Crystal, Symmetry, System, Theory, Result, experiment
Cd2WMoO8, P2, -2.4% uniaxial strain along [001], DFT (PBEsol), theoretical Eg^dir 2.608 eV, -
trigonal Ga4TeSe2S, P3m1, -, r2SCAN+D4, harmonic mean of the directional hole effective masses 0.275 m0; Hill shear modulus 18.52 GPa; isotropic Young's modulus in the Voigt–Reuss–Hill (VRH) scheme 45.98 GPa; elastic constant C11 98.86 GPa; elastic constant C12 25.67 GPa, -
tetragonal Hf2Zr2NbN5, I4/mmm, -, DFT (PBE), lattice constant a 3.202 Å; lattice constant c 22.79 Å; ρ_calc 9.982 g/cm3; average distance from each atom to its closest neighbor 2.245 Å; d_min(N–first shell) 2.196 Å; d_max from N to its first coordination shell 2.341 Å, -
monoclinic YSc5GaN7, Cm, -, mBJ, effective mass of electrons 0.39 m0, -
orthorhombic AuAgCd2, Pmm2, -, MACE-MPA-0 (machine-learned potential), formation energy -0.13 eV/atom, -
FeB4, Pnnm, -0.8% biaxial strain in the (100) plane, DFT (PBEsol), DOS within ~0.2 eV of EF 0.334 states/eV per atom; strain energy per atom 1.970 meV/atom; average in-plane stress (σxx + σyy)/2 (tensile > 0) -5.313 GPa, -
Sb2Se3, C2/m, -, PET-OMAD-S+D3(BJ) (machine-learned potential), formation energy -0.22 eV/atom, Sb2Se3 (Pnma): formation enthalpy = -128.7 kJ/mol (298.15 K)
cubic Li2CuAs, Fm-3m, using the Li2NaAs cell parameters, PW91, minimum optical phonon frequency ω_min at the Γ point (imaginary modes negative) -58.32 1/cm, -